DFT results

GeSiCSn (space group P3m1) / PW91 (remark: doubtful: it includes the strain energy of another functional's geometry) / formation energy: 0.39 eV per atom
glaserite K1.5Na0.5SO4, Cs_K (20-fold site), 1 in 9 / PBE+D3(BJ) (remark: doubtful: it includes the strain energy of another functional's geometry) / substitution energy: 0.55 eV
MgO (space group Fm-3m), (001) surface, 16.8 Å film / r²SCAN (remark: doubtful: it includes the strain energy of another functional's geometry) / surface energy: 1.12 J/m² [experiment: surface energy 1.15 J/m² ((001) face, extrapolated to 0 K)]
ordered CdSe0.5Te0.5 (space group R3m), Sb_Te, 1 in 7 / PET-OMAD-S+D3(BJ) (machine-learned potential) / substitution energy: 1.47 eV
Al (space group Fm-3m), (001) surface, 16.1 Å film / r2SCAN+D3(BJ) (remark: doubtful) / density of states within about 0.2 eV of the Fermi level: 0.426 states/eV per atom
KAlF4(100) surface (space group I-4m2), 7.3 Å film / LDA (remark: doubtful: it includes the strain energy of another functional's geometry) / surface energy: 0.23 J/m²
TaNSe (space group P2_1/c) / LDA / volume: 14.1 Å³ per atom
Nb5C2N3 (space group P-6m2), neutral Nb vacancy (next to 6 C), 40-atom cell / GGA-PBEsol / mean outward shift of the defect site's first shell of neighbours: 0.120 Å / largest shift of a host atom: 0.138 Å
ordered TlBr0.25Cl0.75 (space group Pm-3m) / PW91 / volume: 34.6 Å³ per atom
PtMo3Se8 (space group Pmm2) / LDA / density of states within about 0.4 eV of the Fermi level: 0.366 states/eV per atom
θ-CuGa2 (space group P4/mmm), Pt substituting for Cu, 1 in 8 / LDA / density of states within about 0.4 eV of the Fermi level: 0.259 states/eV per atom
RuNi(11-20) surface (space group R-3m), 6.6 Å film / GGA-PBE / surface energy: 2.50 J/m²
B2 YRh (space group Pm-3m), (110) surface, 9.6 Å film / rev-vdW-DF2 (remark: doubtful: it includes the strain energy of another functional's geometry) / surface energy: 1.49 J/m²
TiV3Al2C2 (space group P3m1), (11-20) surface, 5.8 Å film / revPBE / work function: 3.26 eV
face-centered cubic Pd(001) surface, 13.7 Å film / r²SCAN / density of states within about 0.2 eV of the Fermi level: 2.029 states/eV per atom
Li2ClF (space group P4/mmm) / GGA-PBEsol / volume: 12.7 Å³ per atom